First-principles data

Task: estimate the r²SCAN result for Nb14WPd in Cmmm.
Answer: stiffness matrix element C44 72.1 GPa, stiffness matrix element C55 44.2 GPa and stiffness matrix element C66 30.0 GPa

Q: What does r²SCAN give for VRuRh4 in Cmmm?
A: The stiffness matrix element C44 is 186 GPa, the stiffness matrix element C55 is 222 GPa and the stiffness matrix element C66 is 189 GPa.

Task: estimate the r²SCAN result for Ho₃NSe₃ in C2/c, no. 15.
Answer: stiffness matrix element C44 32.4 GPa, stiffness matrix element C55 27.8 GPa, stiffness matrix element C66 40.4 GPa, stiffness matrix element C15 -3.2 GPa, stiffness matrix element C25 4.3 GPa and stiffness matrix element C35 4.0 GPa

Q: What does r²SCAN give for Zr₂GaSi in P2₁/m, no. 11?
A: The stiffness matrix element C44 is 138 GPa, the stiffness matrix element C55 is 83.4 GPa, the stiffness matrix element C66 is 77.0 GPa, the stiffness matrix element C15 is -26.9 GPa, the stiffness matrix element C25 is 17.2 GPa and the stiffness matrix element C35 is -7.4 GPa.

Q: What does r²SCAN give for HfCu in P4/nmm, no. 129?
A: The stiffness matrix element C11 is 195 GPa, the stiffness matrix element C12 is 92.1 GPa, the stiffness matrix element C13 is 114 GPa, the stiffness matrix element C33 is 195 GPa, the stiffness matrix element C44 is 68.1 GPa and the stiffness matrix element C66 is 76.1 GPa.

Task: estimate the r²SCAN result for Ga₄Al₂Bi in C2/m, no. 12.
Answer: stiffness matrix element C11 82.7 GPa, stiffness matrix element C12 43.7 GPa, stiffness matrix element C13 59.5 GPa, stiffness matrix element C22 83.2 GPa, stiffness matrix element C23 44.2 GPa and stiffness matrix element C33 83.7 GPa

Task: estimate the r2SCAN+rVV10 result for BaFe₂Se₃ in Pm, no. 6.
Answer: stiffness matrix element C44 22.4 GPa, stiffness matrix element C55 9.6 GPa, stiffness matrix element C66 21.4 GPa, stiffness matrix element C15 2.9 GPa, stiffness matrix element C25 0.9 GPa and stiffness matrix element C35 -2.4 GPa

Task: estimate the r²SCAN result for neodymium(III) sulfate (Nd₂(SO₄)₃) in C2/c, no. 15.
Answer: stiffness matrix element C46 -4.4 GPa